Computed values

low-density a-InGaZnO4 (ρ = 5.53 g/cm³), H atom (neighbours In at 1.78 Å (which has 3 O); nearest O at 2.73 and 2.77 Å) at an O vacancy holding one H (charge 0; as H on metal; the missing O was bonded to 4 In; nearest metals In at 2.1 Å, In at 2.2 Å, In at 2.6 Å, In at 2.7 Å and Ga at 3.6 Å) | LAK on r2SCAN geometries (remark: not checked against measurements; a learned potential made the glass; this form is never the stable one in HSE06) | isotropic ¹H hyperfine coupling 62.9 MHz | principal ¹H hyperfine value (smallest in size) 61.5 MHz | principal ¹H hyperfine value (middle in size) 62.4 MHz | principal ¹H hyperfine value (largest in size) 64.8 MHz
amorphous MoO3 with 4.1 OH/nm² (model of the native oxide on Mo), reaction Hf(NMe2)4 → Hf(NMe2)3* + NMe2* (Hf(NMe2)4 = tetrakis(dimethylamido)hafnium) at a full inhibitor layer of acetic acid (bound by AcOH + OH* → C2H3O2* + H2O; 4.1 per nm²), less one molecule per cell,, 1.46 nm² cell, gas at 10 Pa | transition-state theory on HSE06-D3(BJ)//r2SCAN+rVV10 (remark: not checked against measurements; from a constrained structure, not a true saddle; its electronic state is in doubt; one patch of a glass that a learned potential made; the reference layer relaxed to a lower form; with estimated vibrations) | log10 of the rate constant of the reaction from the adsorbed state in s⁻¹ (250 °C) 6.2
reaction RhH(PF3)4(g) + 1/2 Si2H6(g) → RhSi(s) + 4 PF3(g) + 2 H2(g) | ωB97M(2) with measured sublimation enthalpies and rev-vdW-DF2's formation energy of the solid (remark: the same calculation in ωB97M-V missed its lab check) | reaction enthalpy at 298 K 0.23 eV
amorphous In-Ga-Zn oxide (In:Ga:Zn = 2:2:1), O atom (bonded to 1 In, 1 Ga and 1 Zn; 2.09 Å from the defect) at interstitial H (charge -1; as a hydroxyl; nearest metals Ga at 2.7 Å, Zn at 2.7 Å, In at 2.9 Å, In at 2.9 Å and In at 3.1 Å) | DFT (r2SCAN) (remark: not checked against measurements; a learned potential made the glass; metals trap two of the electrons, and in HSE06 such forms are almost never as stable as charge +1; without the cell's charged background, about 0.2 eV higher per unit of positive charge; with the core hole its sign may differ) | initial-state O 1s binding-energy shift (relative to its element's mean in the defect-free film) 0.23 eV | initial-state O 1s binding-energy shift (relative to the same atom without the defect) 0.27 eV
t-ZrO2 (112) slab in vacuum (P42/nmc, 8 cation layers), indexed on a 3.6 × 3.6 × 5.2 Å cell, in-plane lattice relaxed, with areas as cut, bare | r2SCAN+rVV10 (remark: not checked against measurements; the film left that phase as it relaxed, and what it became depends on the search) | mean bond length in cation layer 1 (counted from the surface, mean of both faces) 2.122 Å | mean bond length in cation layer 2 (counted from the surface, mean of both faces) 2.137 Å | mean bond length in cation layer 3 (counted from the surface, mean of both faces) 2.154 Å | mean bond length in cation layer 4 (counted from the surface, mean of both faces) 2.143 Å
amorphous Ga-Zn oxide (Ga:Zn = 1:1), Ga atom (with a share of the trapped electrons; neighbours O at 1.83, 1.90 and 1.95 Å; nearest metal Ga at 2.38 Å; 2.29 Å from the defect) at an O vacancy holding one H (charge -1; as H on metal; the missing O was bonded to 3 Ga; nearest metals Ga at 1.8 Å, Ga at 1.9 Å, Ga at 2.3 Å, Zn at 3.1 Å and Zn at 3.2 Å) | DFT (r2SCAN) (remark: a learned potential made the glass; metals trap two of the electrons, and in HSE06 such forms are almost never as stable as charge +1) | gain of s electrons in the atom's sphere (relative to the same atom without the defect) 0.08
decomposition of adsorbed SiCl3I to adsorbed SiCl2I and adsorbed Cl on silicon-terminated HfSi(210) (indexed with b < c < a) | RPBE//rev-vdW-DF2 (remark: not checked against measurements; an adsorbate has partly split) | reaction energy (each species adsorbed separately) -1.14 eV
HfF4 adsorbed on α-cristobalite SiO2(101) with 4.9 single silanols per nm², coverage 0.61 per nm², intact | r2SCAN+rVV10 | net Bader charge on the adsorbate -0.07 e | vacuum level shift on adsorption 0.60 eV
bare Ru(0001), reaction Ru(EtCp)2 → C14H17Ru* + H* (by C-H scission; Ru(EtCp)2 = bis(ethylcyclopentadienyl)ruthenium) at a full inhibitor layer of benzenethiol (bound by PhSH → C6H5* + S* + ½ H2; 1.9 per nm²), less one molecule per cell,, 1.57 nm² cell, gas at 10 Pa | transition-state theory on optB88-vdW//r2SCAN+rVV10 (remark: not checked against measurements; an unconfirmed saddle; assumes that the H is carried off; no path to this product was searched; the inhibitors move aside, over an unknown barrier; with estimated vibrations) | log10 of the net rate per site in s⁻¹, ignoring competing reactions (150 °C) -0.5 | log10 of the net rate per site in s⁻¹, ignoring competing reactions (250 °C) 2.1 | log10 of the net rate per site in s⁻¹, ignoring competing reactions (350 °C) 3.4
an intermediate of the gas-phase ligand exchange NiCp2 + AlCl3 → NiCpCl + AlCpCl2, triplet, with both the old and the new bonds | ωB97X-D3(BJ) | entropy at 298 K and 1 bar relative to the separated reactants -153.6 J/(mol K) | total Hirshfeld charge on the first reactant's atoms 0.24 e | net spin population on the first reactant's atoms 1.94
RuAl(110) with 1.0 chlorine atoms per square nanometre on the terrace, etch step *AlCl + *Cl → AlCl2(g) (the Al is an adatom, and takes Cl from the terrace), 1.00 nm² cell | r2SCAN+rVV10 (remark: r2SCAN+rVV10's magnetism here may be an artefact) | Bader charge of the reacting Cl atom at the transition state -0.78 e
Ce-doped monoclinic HfO2 (P21/c) with 6.25% of cation sites substituted, clamped to the polar phase's (111) plane at +1% biaxial strain, in its own lowest orientation, one quasi-random Hf30Ce2O64 cell | DFT (r2SCAN) (remark: not checked against measurements; the monoclinic phase is strongly distorted) | shortest edge of the pseudocubic cell 5.088 Å | middle edge of the pseudocubic cell 5.212 Å | longest edge of the pseudocubic cell 5.461 Å
polar o-HfO2 co-doped with cation-site V (3.12%) and anion-site N (1.56%), stress-free, one quasi-random Hf31VO63N cell | r2SCAN+rVV10 | effective coordination number of N 1.0 | mean bond length of N 1.644 Å
amorphous HfO2 surface with OH at an areal density of 6.7 nm⁻², Cl atom (bonded to Al; accepting an H bond from O; one of 2 alike) of intact adsorbed AlCl3, coverage 0.84 per nm² | r2SCAN ΔSCF on r2SCAN+rVV10 geometries (remark: its lab check passed, but had no case like this; one small patch, and a learned potential made the glass; a bond of the surface opens) | core-level Cl 2p3/2 binding energy (from the vacuum level of the adsorbate-free surface, calibrated to one measured line) 204.14 eV
P + Pb system (two neutral atoms in free space), lowest electronic state found, relative to the separate atoms | scalar-relativistic CCSD(T) (remark: not checked against measurements; lacks spin-orbit coupling, which matters here) | interaction energy (1.6 Å apart) 10.12 eV | interaction energy (1.8 Å apart) 2.376 eV | interaction energy (2 Å apart) -0.911 eV | interaction energy (2.2 Å apart) -2.046 eV
(100) face of iridium with one manganese atom incorporated substitutionally in its first atomic layer | rev-vdW-DF2 (remark: the real surface reconstructs, unlike this one) | height of Mn above the clean surface's top atoms 0.10 Å | displacement of Mn from the lattice site 0.10 Å | distance from Mn to the nearest Ir 2.69 Å | Bader charge of Mn 0.76 e | change in the slab's magnetic moment 3.0 μB | largest displacement of a host atom 0.03 Å
polar orthorhombic (Pca21) Hf0.5Zr0.5O2 with Y on 3.12% of the cation sites, Sc on 3.12% of the cation sites and compensating vacancies on 1.56% of the O sites, stress-free, one quasi-random Hf15Zr15YScO63 cell, single domain, axis 1 the long one and 3 along the polarization as counted from fluorite | DFT (r2SCAN) (remark: not checked against measurements) | piezoelectric constant e33 -1.19 C/m² | piezoelectric constant e31 -1.56 C/m² | piezoelectric constant e32 -1.46 C/m² | piezoelectric constant e15 -0.24 C/m² | piezoelectric constant e24 0.67 C/m²
aqueous-phase reaction of Si(OH)2(OSiH3)(CH2CH3) with H3PO4 to form Si(OH)2(CH2CH3)(OP(O)(OH)2) and SiH3(OH), undissociated molecules at 1 mol/L in pure water, no explicit solvent | r2SCAN-D4/SMD//B3LYP-D4 (remark: checked against only a few measurements) | Gibbs energy of reaction at 25 °C 7.1 kJ/mol
fragmentation of gaseous AlCl(PH3)⁺ to Al(PH3)⁺ and a neutral Cl atom | ωB97M-V//ωB97X-D3(BJ) (remark: not checked against measurements) | dissociation energy at 0 K 2.58 eV
w-Zn0.750Mg0.250O with a 180° domain wall on (11-20), the armchair inversion boundary, one random arrangement of 240 sites | LDA on r2SCAN+rVV10 geometries (remark: not checked against measurements) | wall energy 206 mJ/m² | mean barrier for the wall to move one step, held flat 127 mJ/m²
substitutional N on an O site with added H near the amorphous HfO2/amorphous InGaZn4O7 interface, 0.5 Å into the amorphous InGaZn4O7 from interface 1 | DFT (r2SCAN) (remark: one site in one model; the passivant doesn't stay bonded at the defect; its depth differs with its charge; not checked against measurements) | binding energy (positive if bound) relative to interstitial H 5.8 Å into the amorphous InGaZn4O7 (Fermi level at mid-gap of amorphous InGaZn4O7) 1.00 eV
HfO2:Sr (Pca2₁, 3.12% cation-site substitution, 1.56% of O sites vacant for charge balance), (001) film at -3% biaxial strain, one quasi-random Hf31SrO63 cell, single domain, axis 1 the long one and 3 along the polarization as counted from fluorite | r2SCAN+rVV10 | clamped-ion elastic constant C33 465 GPa
Pt (111), bare, reaction HfCp2Me2 → Hf(C5H5)2Me* + Me* (HfCp2Me2 = bis(cyclopentadienyl)dimethylhafnium), 1.07 nm² cell | r2SCAN+rVV10 (remark: its electronic state is in doubt) | Hf-C distance at the transition state (a bond that the reaction breaks) 3.34 Å | lower bound on the transition state's imaginary frequency 334 cm-1
NiAl (Pm-3m), free-standing 1.73 nm thick (111) film, 21 atomic layers, both faces Al-terminated | PBEsol on rescaled r2SCAN geometries (remark: not checked against measurements) | excess energy over the bulk crystal (0 K, surplus atoms referred to Al metal) 0.141 eV/atom | excess energy per nominal surface area (0 K, surplus atoms referred to Al metal) 1.67 J/m²